First-principles data

At the GGA-PBEsol level, BaCu2GeS3Se [P1] (+1% biaxial strain in the (100) plane) shows a volume per atom of 22.4 Å³ per atom.
At the HISS level, In₂Pt₃Sr [P6/mmm] (same cell size and shape as SrPt₃Al₂) shows a frequency of the lowest Γ-point optical mode (negative values denote imaginary frequencies) of 16.90 cm^-1.
At the r2SCAN+rVV10 level, hafnium monosulfide [F4̄3m] shows an electronic DOS in a window of about ±0.2 eV centered on the Fermi energy of 1.104 states/eV per atom, an average Fermi velocity of 3.440 10⁵ m/s and a total-energy difference E − E_P6̄m2 of 841.8 meV/atom.
At the AM05 level, AgGaPt₂ [P4/mmm] shows an electronic DOS in a window of about ±0.4 eV centered on the Fermi energy of 0.251 states/eV per atom.
At the LDA level, delta′-dititanium nitride [I4₁/amd] (under biaxial strain of -3% in the (100) plane) shows an electronic DOS in a window of about ±0.2 eV centered on the Fermi energy of 0.440 states/eV per atom, a strain energy Es of 30.10 meV/atom and an average in-plane normal stress (+ tensile, − compressive) of -13.66 GPa.
According to MACE-MPA-0 (machine-learned potential), PVZr [P6̄2m] has a frequency of the lowest Γ-point optical mode (negative values denote imaginary frequencies) of 154.8 cm^-1.
At the PET-MAD-S 1.6 (machine-learned potential) level, MgZr₃ [I4/mmm] (remark: without LO-TO splitting) shows a highest phonon wavenumber at q = 0 (without LO–TO splitting) of 245 cm^-1.
According to GGA-PBEsol, Pt₂Rh [P3̄m1] has an electronic DOS in a window of about ±0.2 eV centered on the Fermi energy of 1.779 states/eV per atom, an average Fermi velocity of 3.697 10⁵ m/s, a GH of 103.2 GPa, a modulus of elasticity (Hill average) of 277.0 GPa, a stiffness matrix element C11 of 435.9 GPa and a stiffness matrix element C12 of 231.6 GPa.
According to GGA-PBEsol, Li2Ga2SSe3 [C2] has a frequency of the lowest Γ-point optical mode (negative values denote imaginary frequencies) of 73.31 cm^-1, an average high-frequency dielectric constant of 5.779 and a polarization-averaged long-wavelength refractive index of 2.404.
According to PET-OMat-S (machine-learned potential), GaIn6P2As5 [R3m] has a GH of 27.89 GPa, a modulus of elasticity (Hill average) of 71.05 GPa, a stiffness matrix element C11 of 93.70 GPa, a stiffness matrix element C12 of 33.62 GPa, a stiffness matrix element C13 of 28.13 GPa and a stiffness matrix element C33 of 104.0 GPa.
At the HSE level, InAl2NAs2 [Cm] shows a formation energy from the elements of -0.47 eV/atom.
At the rev-vdW-DF2 level, As₂CdP₂Sn₂Zn [C2] (remark: doubtful: the gap is so narrow that the bands may be crossed or inverted) shows a theoretical bandgap of 0.02 eV.
At the GGA-PBEsol level, BaCuLaO₄ [I4mm] (under biaxial strain of +2% in the (001) plane) shows an electronic DOS in a window of about ±0.2 eV centered on the Fermi energy of 0.235 states/eV per atom, a strain energy Es of 5.746 meV/atom and an average in-plane normal stress (+ tensile, − compressive) of 3.422 GPa.
According to GGA-PBEsol, HfLaNbO₆ [P3̄1c] (under biaxial strain of -0.5% in the (0001) plane) has a static relative permittivity of 29.3.
According to r2SCAN+D3(BJ), As2Se3 [C2/m] (-0.5% uniaxial strain along [010]) (remark: without LO-TO splitting) has a highest phonon wavenumber at q = 0 (without LO–TO splitting) of 253 cm^-1.
At the r²SCAN level, VMoN2 [P-3m1] shows a crystal density of 7.829 g/cm³, a mean distance to the closest neighbouring atom of 2.088 Å, a lattice constant a of 2.801 Å, a c of 5.460 Å and a mean bond length between the N site and its 6 nearest neighbours of 2.117 Å.